In3P2As (space group Imm2) | optB88-vdW | ΔE$_{f}$ -0.23 eV/atom
SnCd3SeTe3 (space group R3m) | DFT-PBEsol | ΔE$_{f}$ -0.33 eV/atom
Pd$_{3}$B (space group P6$_{3}$22) | OFR2 | ΔE$_{f}$ -0.25 eV/atom
ZrPdCu (space group I4mm) | r²SCAN+SOC | ΔE$_{f}$ -0.51 eV/atom